First-principles data

Within HSE06, a neutral Cl vacancy defect (next to 1 Ti) in Cs4TiGeCl12 (No. 166) (36-atom simulation cell) is found to have a theoretical widest gap near the Fermi level of 2.010 eV, a theoretical gap between filled and empty levels of 0.144 eV, a net spin moment of the cell of 1 μB and a largest spin moment on one atom of 0.897 μB.

sodium metathioborate (No. 14) was studied in GLLB-SC, where its theoretical band gap equals 3.8 eV.

Within PBE, the (010) face of HfTa2Nb2C5 (No. 8) (8.9 Å thick film) (remark: doubtful) is found to have a density of states within about 0.2 eV of the Fermi level of 0.302 states/eV per atom.

A neutral Si-on-Ni antisite (site 3 of 3) in PdNi3Si4 (No. 6) (32-atom simulation cell) was studied in r2SCAN, where its density of states within about 0.4 eV of the Fermi level equals 0.311 states/eV per atom.

Within EAM (force field), MoFeAl (No. 107) (remark: without LO-TO splitting) is found to have a top optical phonon of 275 cm⁻¹.

Within PBEsol, neutral interstitial Sn in CaZrIn3Sn3 (No. 99) (32-atom simulation cell) is found to have a density of states within about 0.4 eV of the Fermi level of 0.519 states/eV per atom.

Within PBEsol, a nanosheet of Bi4Sb2Te3S6 is found to have an energy of mixing from Bi4Sb2Te9 and Bi4Sb2S9 as such sheets of 31.96 meV/atom.

A sheet of BaCaBi2S4F2 was studied in LDA, where its ionization potential equals 5.6 eV.

Within r2SCAN, an Al substitutional on Si (site 2 of 7) in SnSi7Ge8 (No. 1) (1/14 substitution) is found to have a theoretical widest gap near the Fermi level of 0.503 eV and a theoretical gap between filled and empty levels of 0.000 eV.

Within r2SCAN, the (100) surface of Cd2ZnS2Se (I-4m2) (4.1 Å film) is found to have a surface energy of 0.4 J/m².

MgZnSc4N4F4 (F-43m) was studied in PBE, where its volume equals 13 Å³ per atom.

The (10-10) face of RhCo2 (No. 164) (9.0 Å thick film) was studied in PBE, where its work function equals 4.6 eV.

Within PBEsol, the (001) face of BaLa2ZrO6 (No. 14) (6.0 Å thick film) is found to have an electron affinity of 2.0 eV.

Within RPBE, the (110) surface of antifluorite Li2Se (Fm-3m) (12.8 Å film) is found to have a theoretical smallest direct gap of 3.434 eV.

The (001) face of Ti2NbN3 (No. 139) (6.4 Å thick film) was studied in LDA, where its density of states within about 0.2 eV of the Fermi level equals 0.343 states/eV per atom.

Within PBEsol, Sc4Ga3AlN8 (No. 8) is found to have a mean distance from Ga to its 6 nearest neighbours of 2.144 Å.